DFT results

formula	space group	case	functional	remark	result
monoclinic HfO₂	-	oxygen–hafnium divacancy, 3-coordinate O site, mean O–Hf bond length 2.08 Å, spin-only moments 1 μB (charge +1) and 0 μB (charge 0)	r2SCAN	such values missed their lab check	effective phonon energy at charge +1, +1/0 configuration coordinate 20 meV; Franck–Condon energy E_FC in final charge state 0, from the ground-state geometry of initial charge state +1 1.49 eV; HR factor, q = 0, starting at the q = +1 geometry 49; effective phonon energy at charge 0, +1/0 configuration coordinate 26 meV; 0 K emission peak width (FWHM) for capture of a CBM electron by the +1 charge state 0.49 eV
InGaZnO₄	P2/m	Li-on-Zn substitution complexed with a F-on-O substitution, cation-ordered structure, O site coordinated by 3 In + 1 Zn (mean distance 2.12 Å), total magnetic moment 2 μB for q = +2 and 1 μB for q = +1	DD-r2SCAN	such values missed their lab check	effective phonon energy at charge +2, +2/+1 configuration coordinate 30 meV; Franck–Condon energy E_FC in final charge state +1, from the ground-state geometry of initial charge state +2 1.35 eV; HR factor, q = +1, starting at the q = +2 geometry 36; effective phonon energy at charge +1, +2/+1 configuration coordinate 34 meV; 0 K emission peak width (FWHM) for capture of a CBM electron by the +2 charge state 0.55 eV
zinc blende ZnSe	F-43m	Zn vacancy, N↑ − N↓ equivalent to 1 μB at q = -1 and 0 μB at q = -2	HISS	such values missed their lab check	effective phonon energy at charge -1, -1/-2 configuration coordinate 12 meV; Franck–Condon energy E_FC in final charge state -2, from the ground-state geometry of initial charge state -1 0.48 eV; HR factor, q = -2, starting at the q = -1 geometry 33; effective phonon energy at charge -2, -1/-2 configuration coordinate 14 meV; 0 K emission peak width (FWHM) for capture of a CBM electron by the -1 charge state 0.21 eV